Simulation summary

PbGeF6 (R-3m); DFT-r2SCAN; formation enthalpy: -2.49 eV atom⁻¹
VNiPd2 (P4/mmm); DFT-r2SCAN; formation enthalpy: -0.19 eV atom⁻¹
LuPdBe (P63/mmc); DFT-r2SCAN; formation enthalpy: -0.56 eV atom⁻¹
NaCl-type UN; DFT-PBE; formation enthalpy: -1.28 eV atom⁻¹ [experimental value: formation enthalpy -1.507 eV/atom (298 K)]